Calculations on rutile-structured TiO₂ with 1 aluminum substituted for titanium and 1 interstitially incorporated hydrogen per 16 formula units (lowest-energy config. found, stress = 0, SG P1, ideal rutile axes, a ≤ b) with LDA (remark: the same calculation in PBEsol on the r2SCAN+rVV10 structure missed its lab check; the rutile cell can't hold a distortion that may lower it) yield a high-frequency dielectric constant along a of 6.83, an electronic dielectric constant ε_∞ along b of 6.93 and a cc component of the high-frequency dielectric tensor ε_∞ of 8.17.
With PBEsol, we obtain for defective BaTiO₃ in the perovskite structure with 2 H_int and 1 barium vacancy per 8-formula-unit cell (lowest-energy configuration found, zero stress, space group P1, pseudocubic axes with a ≤ b ≤ c) (remark: the same calculation in PBEsol on the r2SCAN+rVV10 structure missed its lab check) a high-frequency dielectric constant along a of 5.95, an electronic dielectric constant ε_∞ along b of 5.53 and a cc component of the high-frequency dielectric tensor ε_∞ of 5.47.
Calculations on an anatase TiO₂ supercell of 16 formula units with 1 Sc and 1 Ta substituting for Ti (minimum-energy arrangement among those tried, cell and ions relaxed to zero stress, Pmm2, a ≤ b along the undistorted anatase axes) with PBEsol (remark: the same calculation in PBEsol on the r2SCAN+rVV10 structure missed its lab check) yield a high-frequency dielectric constant along a of 6.57, an electronic dielectric constant ε_∞ along b of 6.54 and a cc component of the high-frequency dielectric tensor ε_∞ of 5.97.
Calculations on anatase TiO2 with 1 Mg for Ti and 1 interstitial Mg in 16 formula units (lowest arrangement found, stress-free, space group Pmm2, the ideal anatase cell's axes a ≤ b) with PBEsol (remark: the same calculation in PBEsol on the r2SCAN+rVV10 structure missed its lab check) yield a high-frequency dielectric constant along a of 6.51, an electronic dielectric constant ε_∞ along b of 6.34 and a cc component of the high-frequency dielectric tensor ε_∞ of 5.91.
Calculations on the perovskite phase of CaTiO₃ ((001) film at +3% biaxial strain, space group Pmn21, pseudocubic axes a ≤ b) with LDA (remark: the same calculation in PBEsol on the r2SCAN+rVV10 structure missed its lab check) yield a high-frequency dielectric constant along a of 5.72, an electronic dielectric constant ε_∞ along b of 5.72 and a cc component of the high-frequency dielectric tensor ε_∞ of 6.07.
With LDA, we obtain for an anatase-phase TiO₂/GeO₂ superlattice with (001) interfaces (1/1 cation-layer repeat, stress σ = 0, SG I-4m2, ideal anatase axes, a ≤ b) (remark: the same calculation in PBEsol on the r2SCAN+rVV10 structure missed its lab check) a high-frequency dielectric constant along a of 5.26, an electronic dielectric constant ε_∞ along b of 5.26 and a cc component of the high-frequency dielectric tensor ε_∞ of 5.31.
Calculations on rutile-phase TiO₂ ((101) film at -2% biaxial strain, space group P21/c, the ideal rutile cell's axes) with PBEsol on r2SCAN+rVV10 geometries (remark: this method missed its lab check) yield a high-frequency dielectric constant along a of 7.57, an electronic dielectric constant ε_∞ along b of 7.48 and a cc component of the high-frequency dielectric tensor ε_∞ of 8.73.
Calculations on rutile TiO2 with 2 Al for Ti and 1 O vacancy in 8 formula units (lowest arrangement found, (101) film at +2% biaxial strain, space group P1, the ideal rutile cell's axes) with PBEsol on r2SCAN+rVV10 geometries (remark: this method missed its lab check) yield a high-frequency dielectric constant along a of 5.39, an electronic dielectric constant ε_∞ along b of 5.43 and a cc component of the high-frequency dielectric tensor ε_∞ of 6.46.
Calculations on a rutile TiO₂/HfO₂ (110) superlattice (sublayers of 2 and 2 cation planes, stress-free P-1 structure, axes as in undistorted rutile, ordered a ≤ b) with PBEsol on r2SCAN+rVV10 geometries (remark: this method missed its lab check) yield a high-frequency dielectric constant along a of 5.37, an electronic dielectric constant ε_∞ along b of 5.33 and a cc component of the high-frequency dielectric tensor ε_∞ of 6.32.
With LDA, we obtain for MgO in the rock-salt structure ((001) epilayer on NbN with no strain relaxation, I4/mmm structure, pseudocubic coordinates with a ≤ b) (remark: the same calculation in PBEsol on the r2SCAN+rVV10 structure missed its lab check) a high-frequency dielectric constant along a of 3.25, an electronic dielectric constant ε_∞ along b of 3.25 and a cc component of the high-frequency dielectric tensor ε_∞ of 3.07.
With PBEsol, we obtain for an anatase TiO₂ supercell of 8 formula units with 1 La and 1 P substituting for Ti (energetically preferred among sampled configurations, mechanically free, P1 structure, axes a ≤ b of the anatase parent cell) (remark: the same calculation in PBEsol on the r2SCAN+rVV10 structure missed its lab check; the anatase cell is probably only metastable; the anatase cell is partly reconstructed) a high-frequency dielectric constant along a of 4.68, an electronic dielectric constant ε_∞ along b of 5.19 and a cc component of the high-frequency dielectric tensor ε_∞ of 4.71.